Computed values

When orthorhombic Hf₃TiSe₈ (hafnium titanium selenide) in Cmmm is calculated with PW91 (remark: doubtful), the DOS within ~0.4 eV of EF is 0.484 states/eV per atom. When monoclinic Pt₄SSe₄Te₃ in Cm ((001) in-plane biaxial strain of +1.2%) is calculated with PBE+D3(BJ), the DOS within ~0.4 eV of EF is 0.319 states/eV per atom, the elastic strain energy is 2.546 meV/atom and the average in-plane normal stress (+ tensile, − compressive) is 1.603 GPa. When spinel LiTi₂O₄ in Fd-3m ((001) in-plane biaxial strain of +4.5%) is calculated with PBE, the DOS within ~0.4 eV of EF is 0.359 states/eV per atom, the elastic strain energy is 25.22 meV/atom and the average in-plane normal stress (+ tensile, − compressive) is 8.119 GPa. We ran PBE on tetragonal intermetallic TiTa₃Co₈ in P-4m2 and found that its DOS within ~0.4 eV of EF is 1.387 states/eV per atom, its spin polarisation near the Fermi level is -11.59 % and its largest local magnetic moment (spin contribution) is 0.337 Bohr magnetons. When hexagonal Zr₅Sn₃Se (zirconium tin selenide) in P6₃/mcm ((0001) in-plane biaxial strain of -0.8%) is calculated with PBEsol, the DOS within ~0.4 eV of EF is 0.473 states/eV per atom, the elastic strain energy is 2.402 meV/atom and the average in-plane normal stress (+ tensile, − compressive) is -2.298 GPa. We ran LDA on Sn2Ge3Si3 in Cm (+2.4% uniaxial strain along [100], other dimensions held) and found that its DOS within ~0.4 eV of EF is 0.064 states/eV per atom. When hexagonal Ti₃V₂Si₃ (titanium vanadium silicide) in P6₃/mcm ((10-10) in-plane biaxial strain of -1.5%) is calculated with PW91, the DOS within ~0.4 eV of EF is 0.662 states/eV per atom. We ran LDA on HfWO4 in P21/c (+1% uniaxial strain along [010], other dimensions held) and found that its DOS within ~0.4 eV of EF is 0.558 states/eV per atom, its elastic strain energy is 0.986 meV/atom and its tension-positive uniaxial stress is 3.229 GPa. We ran optB88-vdW on trigonal Y₂Ge₂Te₅ in P-3m1 (ordered P-3m1 structure with 43% unlike-atom pairs) (remark: doubtful) and found that its DOS within ~0.4 eV of EF is 0.169 states/eV per atom. We ran vdW-DF-C09 on orthorhombic NbW₃S₈ (niobium tungsten sulfide) in Pmm2 ((010) in-plane biaxial strain of +1%) (remark: doubtful) and found that its DOS within ~0.4 eV of EF is 0.227 states/eV per atom. When orthorhombic WMoSi₄ (tungsten molybdenum silicide) in Cmme is calculated with optB88-vdW, the DOS within ~0.4 eV of EF is 0.131 states/eV per atom. When NbGe2Sb in P3m1 is calculated with rev-vdW-DF2, the DOS within ~0.4 eV of EF is 0.571 states/eV per atom. We ran LDA on trigonal W₃PtS₂Se₆ in P3m1 and found that its DOS within ~0.4 eV of EF is 0.234 states/eV per atom. We ran PBE on Ta2N2PCl in Pc (+1% biaxial strain in the (010) plane) and found that its DOS within ~0.4 eV of EF is 0.275 states/eV per atom, its elastic strain energy is 2.301 meV/atom and its average in-plane normal stress (+ tensile, − compressive) is 2.634 GPa. We ran PBE+D3(BJ) on orthorhombic ReMoS₄ (rhenium molybdenum sulfide) in Pmma (at p = 2 GPa) and found that its DOS within ~0.4 eV of EF is 0.404 states/eV per atom. We ran PBEsol on rhombohedral TiCrN₂ (titanium chromium nitride) in R-3m and found that its DOS within ~0.4 eV of EF is 0.406 states/eV per atom, its spin polarisation near the Fermi level is -5.14 %, its largest local magnetic moment (spin contribution) is 1.909 Bohr magnetons and its energy difference ΔE with respect to the P4/mmm ordered configuration is -10.43 meV/atom.